Simulation summary

P213 CoSi(110) on P-4m2 InGaSb2(100) [zincblende (110)] / r2SCAN+rVV10 / shortest nearest-neighbour distance across the interface 2.55 angstrom / interface dipole barrier 0.920 eV